optB88-vdW//rev-vdW-DF2 gives the reaction Ru(cymene)(chd)* + O* → Ru(cyclo[C(C(CH3)2)CHCHC(CH3)CHCH])(chd)* + OH* on Ru(0001) (chd: 1,3-cyclohexadiene, cymene: p-cymene) (remark: this method puts whole depositions too far uphill; a bond is so stretched that an adsorbate may be little more than its pieces) a ΔE_rxn (species adsorbed separately) of -1.46 eV. r2SCAN+rVV10//rev-vdW-DF2 gives the surface reaction CHNH2_ads → CNH2_ads + H_ads on single-crystal Mo(321) (remark: not checked against measurements) a ΔE_rxn (species adsorbed separately) of -0.88 eV.